With strained cells' levels (r2SCAN, without spin-orbit coupling), we obtain for BeHgSe2 (I-42d) a hole deformation potential Ξh of 1.5 eV. With strained cells' levels (r2SCAN, without spin-orbit coupling), we obtain for Sr3SbBr3 (Pm-3m) a hole deformation potential Ξh of 1.6 eV. Calculations on BeCu2SnTe4 (I-4) with strained cells' levels (r2SCAN, without spin-orbit coupling) yield a hole deformation potential Ξh of 2.1 eV. With strained cells' levels (r2SCAN, without spin-orbit coupling), we obtain for MgO4Te (P2/c) a hole deformation potential Ξh of 1.1 eV.